Simulation summary

- LiGaSSe in I212121: LDA formation energy -1.0 eV per atom
- Hf4GaP in I422: r2SCAN density of states within about 0.2 eV of the Fermi level 0.353 states/eV per atom, Drude plasma energy (mean over directions) 3.293 eV, Drude plasma energy (in the basal plane) 2.752 eV, Drude plasma energy (along c) 4.170 eV, resistivity times mean free path, ρλ (mean over directions) 20.54 10⁻¹⁶ Ω m², resistivity times mean free path, ρλ (in the basal plane) 28.53 10⁻¹⁶ Ω m²
- wurtzite MgTe, -0.75% equibiaxial strain in (0001): HSE12s computed smallest direct gap 3.358 eV, energy relative to the unstrained cell 0.812 meV/atom, mean in-plane stress, positive in tension -0.518 GPa [measured: unstrained MgTe (β, wurtzite, P63mc): band gap = 3.49 eV (direct)]
- As2ZrO5 in Cmc21: SevenNet-0 (machine-learned potential) volume 16 Å³ per atom
- WMoS3Te in P3m1: HSE06+D3(BJ) lowest optical phonon at the zone centre (negative if imaginary) 40.16 cm⁻¹
- NiAuPb2 in P-3m1, -1.2% equibiaxial strain in (10-10): PET-MAD-S 1.6 (machine-learned potential) volume 22 Å³ per atom
- MgYPt4 in F-43m, on the lattice of MgYNi4: r2SCAN density of states within about 0.2 eV of the Fermi level 0.343 states/eV per atom
- Cs2LiInCl6 in Fm-3m: PBEsol lowest optical phonon at the zone centre (negative if imaginary) 51.08 cm⁻¹
- ScPd4InGa2 in P4/mmm: OFR2 volume 16 Å³ per atom
- Y3GaO6 in Cmc21, under an applied pressure of 12 GPa: PBEsol volume 12 Å³ per atom
- ordered In1.5Al0.5O3 in P-6m2, +0.8% uniaxial deformation along [11-20]: DD-r2SCANH computed smallest direct gap 4.046 eV
- Cs2Pt3Se4 in Fmmm: HSE06 volume 31 Å³ per atom
- MgV2O6 in C2/m, -0.8% biaxial strain in the (001) plane: r2SCAN (remark: doubtful: this method may have relaxed the cell to another structure than the given one) computed smallest direct gap 3.157 eV
- Sr2PtAl in R3m, +1% uniaxial deformation along [11-20]: HISS volume 35 Å³ per atom
- AlBN2 in Pmn21: PET-OMAD-S (machine-learned potential) volume 8 Å³ per atom
- W2Mo2S7Se in P3m1, +0.75% equibiaxial strain in (0001): GFN1-xTB (tight binding) (remark: doubtful: it relaxed to a cell whose proportions differ from the given one's by over 8%; without LO-TO splitting) highest zone-center phonon frequency 439 cm⁻¹